crystal, symmetry, case, theory, remark, isotropic ²⁹Si hyperfine coupling a [MHz], axial ²⁹Si hyperfine coupling b (A∥ = a + 2b) [MHz]
4H-CSi, No. 186, "complex formed by silicon-site magnesium and silicon-site vanadium, 4H polytype, charge 0, spin 1/2, on the hexagonal site of Si and the quasi-cubic site of Si, about C1 symmetry, nucleus: Si with 4 C at 1.85 to 1.89 Å, 1.85 Å from the atom with the most spin, the higher in isotropic coupling's size of 2 such", DFT-HSE06, the isotropic part lacks core polarization, 29.4, -1.73
β-N4Si3, No. 176, "iridium interstitial (Ir_{i}), charge +2, spin 1/2, about Ci symmetry, nucleus: Si with 4 N at 1.70 to 1.78 Å, 2.84 Å from the atom with the most spin, mean of 2 alike", DFT-HSE06, the isotropic part lacks core polarization, 2.70, -0.56
sinoite (N2OSi2), -, "silicon-site vanadium, charge -1, spin 1, about C1 symmetry, nucleus: Si with 1 O at 1.64 Å and 3 N at 1.67 to 1.74 Å, 3.0 Å from the atom with the most spin, mean of 2 alike", DD-PBE0 on HSE06 geometries, the isotropic part lacks core polarization, -11.3, -0.79
zinc-blende Si0.5Ge0.5, -, "fluorine–oxygen defect pair (F_{i}–O_{i}), an ordered alloy, charge 0, spin 1/2, about Cs symmetry, nucleus: Si with 4 Ge at 2.38 to 2.40 Å, 2.38 Å from the atom with the most spin", r2SCAN on HSE06 geometries, this charge is never the stable one; sensitive to the k-mesh; the isotropic part lacks core polarization, -24.9, -4.75
tetragonal HfO4Si, No. 141, "hafnium-site iron (Fe_{Hf}), charge -2, spin 2, about D2d symmetry, nucleus: Si with 4 O at 1.60 to 1.64 Å, 3.6 Å from the atom with the most spin, mean of 4 alike", PBEsol on HSE06 geometries, the isotropic part lacks core polarization, -3.51, -0.49
Si, -, "platinum–lithium defect pair (Pt_{Si}–Li_{i}), charge -1, spin 1, about Cs symmetry, nucleus: Si with 4 Si at 2.36 Å, 5.96 Å from the atom with the most spin, mean of 4 alike", DD-PBE0 on HSE06 geometries, the ground state is unsure; sensitive to the k-mesh; the isotropic part lacks core polarization, -18.2, -1.78
α-Al2O3, R-3c, "Si on Al's site next to Si on Al's site, charge -1, spin 1/2, about C3 symmetry, nucleus: Si with 3 O at 1.79 Å and 1 Si at 2.15 Å, part of the defect and with the most spin", DFT-HSE06, this charge is never the stable one; the isotropic part lacks core polarization, -1333, -57.6
rutile GeO2, -, "silicon–vacancy defect pair (Si_{Ge}–V_{Ge}), charge -2, spin 1, about C1 symmetry, nucleus: Si with 6 O at 1.76 to 1.81 Å, part of the defect, 5.4 Å from the atom with the most spin", r2SCAN on HSE06 geometries, the isotropic part lacks core polarization, 12.1, -0.32
orthorhombic HfO2, No. 29, "scandium–silicon defect pair (Sc_{Hf}–Si_{Hf}), charge 0, spin 1/2, about C1 symmetry, nucleus: Si with 6 O at 1.77 to 1.87 Å, part of the defect, 1.77 Å from the atom with the most spin", DFT-HSE06, "a lower, rearranged state exists; the electron may be partly the host's own; the isotropic part lacks core polarization", 33.1, -0.64
tetragonal O4SiZr, No. 141, "lanthanum–lanthanum defect pair (La_{Zr}–La_{Zr}), charge +2, spin 2, about C2 symmetry, nucleus: Si with 4 O at 1.60 to 1.65 Å, 1.65 Å from the atom with the most spin, mean of 2 alike", DD-PBE0 on HSE06 geometries, the defect's images may have set the spin's place; the isotropic part lacks core polarization, 6.84, -0.28
alpha-quartz SiO2, P3221, "Sn on Si's site next to interstitial Cu, charge +2, spin 1/2, about C1 symmetry, nucleus: Si with 4 O at 1.57 to 1.68 Å, 2.75 Å from the atom with the most spin", PBEsol on HSE06 geometries, the isotropic part lacks core polarization, 4.67, -0.41
wurtzite GaN, P63mc, "Mn on Ga's site next to Si on Ga's site, charge +1, spin 2, about Cs symmetry, nucleus: Si with 4 N at 1.75 to 1.79 Å, part of the defect, 3.2 Å from the atom with the most spin", DD-PBE0 on HSE06 geometries, the isotropic part lacks core polarization, -3.02, -0.45
wurtzite AlN, P63mc, "Si on Al's site next to a vacancy of N, charge +1, spin 1/2, about Cs symmetry, nucleus: Si with 3 N at 1.79 to 1.80 Å, part of the defect and with the most spin", r2SCAN on HSE06 geometries, the isotropic part lacks core polarization, -712, -40.0